Formula; Case; Theory; Remark; Ga 1s XPS binding energy shift (initial-state approximation) referenced to the mean of all Ga sites in the defect-free film [eV]; Ga 1s binding energy shift without final-state effects, relative to the same atom in the absence of the defect [eV]
amorphous In-Ga oxide (In:Ga = 1:5); "Ga atom (bonded to 5 O; to 4 O without the defect; 3.16 Å from the defect) at an O vacancy with two H 4.0 and 5.8 Å away (charge +2; as one H on metal and a hydroxyl; the missing O was bonded to 3 Ga; the metals nearest to the vacant site are Ga at 2.1 Å, Ga at 2.2 Å, Ga at 2.6 Å, Ga at 2.8 Å and Ga at 3.0 Å)"; r²SCAN; "not checked against measurements; a learned potential made the glass; includes a lasting rearrangement of the glass; without the cell's charged background, about 0.2 eV higher per unit of positive charge; with the core hole its sign may differ"; 0.47; 0.46